| Crystal | System | Theory | Remark | Result |
|---|---|---|---|---|
| interstitial O near the a-Al$_{2}$O$_{3}$/a-In$_{3}$GaZn$_{2}$O$_{8}$ interface | 2.7 Å into the amorphous In3GaZn2O8 from interface 1, bonded to 1 In + 1 O + 1 Zn at charge +1, bonded to 2 Ga + 1 In at charge -2 | HSE06 | one site in one model; its depth differs with its charge; this method missed its lab check | a$_{iso}$ (17O, atom with the most spin, q = +1) -51.8 MHz |
| regular O atom (as a self-trapping site) near the interface of amorphous HfO2 on amorphous SiO2 | at a depth of 4.6 Å in amorphous HfO$_{2}$ from interface 2, 2-fold coordinated by Hf | HSE06 | one site in one model; this method missed its lab check | a$_{iso}$ (17O, atom with the most spin, q = +1) -49.3 MHz |
| O vacancy with added F near the amorphous ZrO$_{2}$/amorphous Al$_{2}$O$_{3}$ interface | depth in a-Al$_{2}$O$_{3}$ = 5.2 Å, relative to interface 1 | HSE06 | one site in one model; this method missed its lab check | a$_{iso}$ (17O, atom with the most spin, q = +2) -44.0 MHz |
| interstitial O near the a-HfO$_{2}$/a-Al$_{2}$O$_{3}$ interface | amorphous Al$_{2}$O$_{3}$ layer, 5.1 Å away from interface 2, bonded to 2 oxygen when the charge is +2 and to 3 aluminum when it is -2 | HSE06 | one site in one model; the defect moves or rebonds away from this site; this method missed its lab check | a$_{iso}$ (17O, atom with the most spin, q = -1) -47.6 MHz |
| substitutional indium (In_Hf) near the interface in an amorphous HfO$_{2}$-on-InGaZn$_{4}$O$_{7}$ stack, both layers amorphous | at a depth of 0.6 Å in amorphous HfO$_{2}$ from interface 2, 7-fold coordinated by O | HSE06 | one site in one model; this method missed its lab check | a$_{iso}$ (17O, atom with the most spin, q = 0) -47.3 MHz |
| interstitial O near the a-SiO$_{2}$/a-InGaZnO$_{4}$ interface | 1.2 Å into the amorphous InGaZnO4 from interface 1, bonded to 1 In + 1 O at charge +2, bonded to 2 Ga + 1 In at charge -2 | HSE06 | one site in one model; this method missed its lab check | a$_{iso}$ (17O, atom with the most spin, q = +2) -43.3 MHz |
| In vacancy with added H near the amorphous HfO$_{2}$/amorphous In$_{2}$O$_{3}$ interface | depth in a-In$_{2}$O$_{3}$ = 0.8 Å, relative to interface 1 | HSE06 | one site in one model; this method missed its lab check | a$_{iso}$ (17O, atom with the most spin, q = +3) -49.7 MHz |
| O at an interstitial site near the interface between the WS$_{2}$ monolayer and its amorphous HfO$_{2}$ overlayer | 0.3 Å into the monolayer WS2 from interface 1, bonded to 3 Hf at charge +1, bonded to 3 Hf at charge -2 | HSE06+D3(BJ) | one site in one model; the defect moves or rebonds away from this site; its depth differs with its charge; this method missed its lab check | a$_{iso}$ (17O, atom with the most spin, q = +1) -52.8 MHz |
| interstitial O near the interface of ZrO2/SiO2 on Si(001) | 2.4 Å into the amorphous SiO2 from interface 3, the second interface of SiO2 with ZrO2, bonded to 2 Si at charge 0, bonded to 2 Si at charge -2 | HSE06 | one site in one model; the defect moves or rebonds away from this site; this method missed its lab check | a$_{iso}$ (17O, atom with the most spin, q = -1) -74.3 MHz |
| V_In–2H complex near the a-Al$_{2}$O$_{3}$/bixbyite In$_{2}$O$_{3}$(001) interface | 3.7 Å inside the bixbyite In$_{2}$O$_{3}$ layer, measured from interface 1 | HSE06 | one site in one model; this method missed its lab check | a$_{iso}$ (17O, atom with the most spin, q = +2) -50.0 MHz |